First-principles data

formula, symmetry, system, theory, remark, substitutional energy [eV]
Al3Cr, "I4/mmm, no. 139", "chromium-site tungsten (W(Cr)), substitution level 1/8", DFT (LDA), doubtful: it includes the strain energy of another functional's geometry, -0.14
ordered Hf0.75Zr0.25S1.75Te0.25, "P3m1, no. 156", "zirconium-site bismuth (Bi(Zr)), substitution level 1/4", HSE06+D3(BJ), -, 4.56
tetragonal AlPt3, "P4/mbm, no. 127", "platinum-site tin (Sn(Pt)) (site 3 of 3), substitution level 1/24", DFT (r2SCAN), doubtful: a label or description may not fit the structure that was computed, -0.19
Mg2ZrFeRh4, P4/mmm, "In substituting for Mg (site 2 of 2), 1 in 8", DFT-PBEsol, -, -0.18
B2BaIrRh, "I-4m2, no. 119", "boron-site phosphorus (P(B)), substitution level 1/10", PET-MAD-S 1.6 (machine-learned potential), -, -1.12
rhombohedral bismuth ferrite, -, "iron-site hafnium (Hf(Fe)), substitution level 1/6", DFT (r2SCAN), doubtful, -4.87
Ge3Ti5, "P63/mcm, no. 193", "germanium-site iron (Fe(Ge)), substitution level 1/12", hybrid DFT (HSE06), -, 3.66
Mn2O6Pb, "P-31m, no. 162", "manganese-site vanadium, substitution level 1/6", DFT-PBEsol, not the ground state, -2.72